DFT results

[r²SCAN] LiBa2Ge3 [P6/mmm]: density = 4.93 g/cm³, energy above competing phases = 31 meV/atom, cohesive energy = 3.52 eV/atom, states at Fermi level = 0.35 per eV per atom